DFT results

* Na2TlMnCl8 in P-1: r²SCAN+U+rVV10 effective density of valence states at 300 K 2.1e+20 per cm³, distance to the next valence band of its spin 0.14 eV, distance to the valence top of the other spin 0.28 eV
* TlTi2Cl6 in C2/m: r²SCAN+U+rVV10 effective density of valence states at 300 K 4.5e+20 per cm³, distance to the next valence band of its spin 0.42 eV, distance to the valence top of the other spin 2.11 eV
* C8H14N4NiO8 in C2/c: r²SCAN+rVV10 effective density of valence states at 300 K 3.8e+20 per cm³, distance to the next valence band of its spin 0.00 eV, distance to the valence top of the other spin 0.12 eV
* Na8Mn4O11 in P1: r²SCAN+U effective density of valence states at 300 K 4e+20 per cm³, distance to the next valence band of its spin 0.52 eV, distance to the valence top of the other spin 0.02 eV
* CsCo2PdCl8 in R-3: r²SCAN+U+rVV10 effective density of valence states at 300 K 6e+19 per cm³, distance to the next valence band of its spin 0.36 eV, distance to the valence top of the other spin 0.58 eV
* Co6OF11 in Amm2: r²SCAN+U effective density of valence states at 300 K 4.5e+20 per cm³, distance to the next valence band of its spin 0.17 eV, distance to the valence top of the other spin 0.26 eV
* K3Np2O5F2 in I4/mmm: DFT (r2SCAN) effective density of valence states at 300 K 3.2e+20 per cm³, distance to the next valence band of its spin 0.00 eV, distance to the valence top of the other spin 1.87 eV
* RbGaUCl6 in P-31c: r²SCAN+U effective density of valence states at 300 K 1.9e+20 per cm³, distance to the next valence band of its spin 0.00 eV, distance to the valence top of the other spin 0.54 eV
* Cs3TiBr6 in C2/c: r²SCAN+U+rVV10 effective density of valence states at 300 K 3.3e+20 per cm³, distance to the next valence band of its spin 0.00 eV, distance to the valence top of the other spin 1.02 eV
* RbKOs2O8 in I-4m2: DFT (r2SCAN) effective density of valence states at 300 K 2.8e+20 per cm³, distance to the next valence band of its spin 0.07 eV
* C12H18Mn3N4O18 in P-1: r²SCAN+U+rVV10 effective density of valence states at 300 K 3.5e+20 per cm³, distance to the next valence band of its spin 0.58 eV, distance to the valence top of the other spin 0.30 eV
* CoMoF6 in R-3: r²SCAN+U effective density of valence states at 300 K 2.6e+20 per cm³, distance to the next valence band of its spin 0.00 eV, distance to the valence top of the other spin 1.61 eV